{"compound": "ScPt4Al3", "space_group": "R-3m", "method": "r2SCAN meta-GGA", "electrons per atom (filled shells, Sc 3d)": 1.7, "band centre from the Fermi level (filled shells, Sc 3d) [eV]": -2.44, "electrons per atom (filled shells, Pt 5d)": 9.1, "band centre from the Fermi level (filled shells, Pt 5d) [eV]": -4.11, "electrons per atom (filled shells, Al 3p)": 2.2, "band centre from the Fermi level (filled shells, Al 3p) [eV]": -4.59}